Computed values

Compound; Space group; Case; observed; Functional; Remark; Result
tetragonal RhVNb2; P4/mmm; (001) plane strained biaxially by +4.5%, remaining dimensions unchanged; -; SG4; -; lowest zone-center optical phonon frequency (negative if imaginary) 109.0 1/cm
tetragonal NiPtRu2; P4mm; -; -; PBEsol; -; volume per atom 13.1 Å^3/atom
orthorhombic ZrHfB4; Pmmm; -; -; PBEsol; -; incompressibility 258 GPa
rhombohedral YOH; R-3m; -; -; LDA; -; computed Eg (direct) 3.431 eV
CaPdAg4; F-43m; -; -; r2SCAN; -; volume per atom 19.2 Å^3/atom
Ga6AlSb7; I-4m2; -; -; HISS; -; computed Eg (direct) 1.200 eV
monoclinic Hf3S5Se; Cm; -; -; LDA; -; orientationally averaged effective hole mass (harmonic average) 0.305 m₀
VTiSi; P4/nmm; -; -; PET-OMat-S (machine-learned potential); -; "c44 43.65 GPa; Voigt-Reuss-Hill Poisson ratio ν_VRH 0.343"
monoclinic ZrHfSr2O6; Pm; -; -; PBEsol; -; "isotropic shear modulus μ (Hill approximation) 30.33 GPa; Young's modulus E in the Hill approximation 79.99 GPa; Voigt-Reuss-Hill Poisson ratio ν_VRH 0.318; polycrystalline longitudinal sound velocity 4.809 km/s; polycrystalline transverse sound velocity 2.482 km/s"
tetragonal Al2In2P3As; P-4m2; -1.5% axial strain in the [110] direction; -; HSE06; -; lowest zone-center optical phonon frequency (negative if imaginary) 54.42 1/cm
trigonal Ir9TiHf2; P-3m1; -; -; PET-OMAD-S (machine-learned potential); -; "isotropic shear modulus μ (Hill approximation) 157.7 GPa; Young's modulus E in the Hill approximation 398.3 GPa; maximum zone-centre vibrational frequency of the computational cell 235.3 1/cm; ΔE_mix vs. Pm-3m TiIr3 and Pm-3m HfIr3 7.914 meV atom⁻¹; Voigt-Reuss-Hill Poisson ratio ν_VRH 0.263; polycrystalline longitudinal sound velocity 4.949 km/s"
rhombohedral TlKI2; R3m; -; -; r2SCAN+SOC; -; orientationally averaged effective hole mass (harmonic average) 1.472 m₀
tetragonal RhRuSrAs2; I-4m2; -; -; HSE06; -; "electronic density of states near the Fermi level (within about 0.2 eV) 0.273 states/eV per atom; isotropic shear modulus μ (Hill approximation) 42.18 GPa; Young's modulus E in the Hill approximation 108.9 GPa; c11 200.4 GPa; c12 74.86 GPa; c13 51.94 GPa"
rhombohedral SrBaTe2; R3m; -; -; PBEsol on HSE06 bands with spin–orbit coupling; -; "directionally averaged electron mobility at room temperature 35.90 cm2/V·s; 300 K electron mobility parallel to the basal plane 38.21 cm2/V·s; mobility of electrons parallel to the c axis at room temperature 31.30 cm2/V·s; μp at room temperature (isotropic average) 39.74 cm2/V·s; hole mobility in the ab plane at room temperature 25.15 cm2/V·s; μh (∥ c, 300 K) 68.94 cm2/V·s"
rhombohedral Sc2ZnO; R3m; -; -; WC; doubtful: it includes the strain energy of another functional's geometry; ΔHf -1.59 eV per atom
ferroelectric TaLiO3; -; -; a = 5.154, c = 13.784 Å (rhombohedral R3c), density 7.46 g/cm³ (trigonal (3m), single crystal); r2SCAN; -; "unit-cell parameter a 5.137 Å; unit-cell parameter c 13.80 Å; crystallographic density Dx 7.452 g/cm^3; average distance from each atom to its closest neighbor 1.936 Å"
Lu2Si2O7; C2/m; -; Lu2Si2O7 (C2/m): refractive index 1.74 (Ce-doped); r2SCAN; -; "lowest zone-center optical phonon frequency (negative if imaginary) 90.81 1/cm; relative permittivity εr (electronic contribution, averaged over directions) 3.102; n_avg (long-wavelength limit, mean over directions) 1.761"
tetragonal AgBaO2; P4/mmm; -; -; PBEsol; -; volume per atom 16.3 Å^3/atom
tetragonal Nb2TiZrSi2; P4mm; -; -; PBEsol; -; ΔHf -0.68 eV per atom
trigonal SnAgKCl6; P312; -; -; PET-OMat-S (machine-learned potential); -; lowest zone-center optical phonon frequency (negative if imaginary) 16.84 1/cm
tetragonal ZnCu2Au; I4/mmm; -; -; r2SCAN; -; "unit-cell parameter a 3.785 Å; unit-cell parameter c 7.573 Å; crystallographic density Dx 11.92 g/cm^3; average distance from each atom to its closest neighbor 2.676 Å"
tetragonal VNbF6; I4/mmm; +1% axial strain in the [110] direction; -; PBEsol; -; "electronic density of states near the Fermi level (within about 0.4 eV) 0.517 states/eV per atom; maximum zone-centre vibrational frequency of the computational cell 546.3 1/cm; largest atomic spin magnetic moment 1.994 μB; E_strain 1.174 meV atom⁻¹; σ (uniaxial, tension positive) 2.360 GPa"
orthorhombic Ga2AlInP4; Amm2; using the InAlGa2As4 cell parameters; -; DD-r2SCANH; -; computed Eg (direct) 1.724 eV
coesite (SiO2); -; biaxial ε∥ = -0.5%, (010) plane; -; r2SCAN; -; "maximum distance from Si to its first-shell neighbors 1.624 Å; εzz (z normal to the (010) plane) 0.259 %"
AgGa2Ge; P4/mmm; on the lattice of MgGa2Ge; -; PBEsol+D3(BJ); doubtful; mean Fermi velocity ⟨vF⟩ 11.64 10⁵ m/s
monoclinic Al2CaBa2As4; C2/m; -; -; PBEsol; -; "isotropic shear modulus μ (Hill approximation) 27.23 GPa; Young's modulus E in the Hill approximation 68.10 GPa; Voigt-Reuss-Hill Poisson ratio ν_VRH 0.250; polycrystalline longitudinal sound velocity 4.168 km/s; polycrystalline transverse sound velocity 2.405 km/s; Debye temperature (elastic) 267.7 K"
cubic Sn3AlPd2; Pn-3m; -; -; LDA; doubtful: it includes the strain energy of another functional's geometry; ΔHf -0.40 eV per atom
tetragonal TiSc4C4; I4/m; -; -; PBEsol; -; "lowest zone-center optical phonon frequency (negative if imaginary) 240.1 1/cm; phonon-limited basal-plane resistivity at room temperature 55.10 uOhm cm; e-ph resistivity at room temperature (I ∥ c) 56.70 uOhm cm; electron-phonon coupling strength λ 0.525; conduction-electron mean free path at room temperature 2.920 nm"
tetragonal SiS2; I-42d; +1.6% biaxial strain in the (110) plane; -; HSE06; -; computed energy band gap 4.26 eV
D019 SnNi3; -; -; -; SCAN+rVV10; -; electronic density of states near the Fermi level (within about 0.2 eV) 0.606 states/eV per atom
ZnO2; Pa-3; -3% biaxial strain in the (001) plane; -; SevenNet-l3i5 (machine-learned potential); -; volume per atom 9.9 Å^3/atom
orthorhombic PdIrSi2; Pmc21; -; -; optB86b-vdW; -; electronic density of states near the Fermi level (within about 0.2 eV) 0.214 states/eV per atom